Computed values

Formula & Case & Theory & Remark & Result \\
\hline
free-standing HfO$_2$ slab (parent phase: tetragonal P42/nmc, orientation: (001), cation layers: 8) & Miller indices referred to a 3.6 × 3.6 × 5.2 Å cell, 2 H$_2$O adsorbed per 25 Å² surface cell on each side & HSE06 on r²SCAN+rVV10 geometries & the same calculation in r2SCAN+rVV10 missed its lab check; it may have no barrier to the lower form; only metastable & surface energy (mean of both faces, relative to the crystal and free H2O at 0 K) 0.28 J/m²; energy change from the bare film (per H2O taken up, negative if favorable) -0.833 eV \\
free-standing ZrO$_2$ slab (parent phase: tetragonal P42/nmc, orientation: (110), cation layers: 2) & Miller indices referred to a 3.6 × 3.6 × 5.2 Å cell, 2 H$_2$O adsorbed per 26 Å² surface cell on each side & HSE06 on r²SCAN+rVV10 geometries & the same calculation in r2SCAN+rVV10 missed its lab check & surface energy (mean of both faces, relative to the crystal and free H2O at 0 K) -0.11 J/m² \\
vacuum-separated Hf$_{0.5}$Zr$_{0.5}$O$_2$ (010) slab containing 6 cation planes and constructed from the non-centrosymmetric orthorhombic structure (space group Pca2_1) & c is the polar axis, cation planes alternate between Hf and Zr, in-plane strain +1.5% (biaxial), nothing adsorbed & r²SCAN on r²SCAN+rVV10 geometries & not checked against measurements; it may have no barrier to the lower form; only metastable & surface energy (mean of both faces, relative to the equally strained crystal) 1.88 J/m²; energy relative to the bulk monoclinic (P21/c) phase without strain 602.4 meV per cation; magnitude of the difference between its faces' vacuum levels 0.00 eV \\